Computed values

According to optB86b-vdW on r2SCAN geometries, Co in solid solution in HfB2 (hafnium diboride) (P6/mmm, no. 191) (rich limits from the elemental reference phases or the onset of spontaneous vacancy formation, neglecting secondary compound phases) (remark: the same calculation in r2SCAN missed its lab check; may not be converged with the cell's size; this route is in doubt) has an equilibrium activation energy for diffusion by the Hf vacancy mechanism, relative to its most stable site (Hf-rich limit) of 12.75 eV and an activation energy for Hf-vacancy-mediated diffusion at equilibrium under B-rich conditions, referenced to the most stable site of 6.21 eV.